Within r2SCAN+U, tetragonal MnCrGeO6 (P42nm, tetragonal) is found to have a bulk elastic modulus of 253 GPa.
CaAs2O6 (P-31m) was studied in r2SCAN+rVV10, where its bulk elastic modulus equals 138 GPa.
chalcopyrite copper aluminium diselenide (I-42d, tetragonal) was studied in r²SCAN, where its bulk elastic modulus equals 72 GPa. Experiment gives it a bulk modulus of 84 GPa (chalcopyrite).
Within GGA-PBE, rhombohedral Pr2Co9B6 (R-3m, rhombohedral) is found to have a bulk elastic modulus of 195 GPa.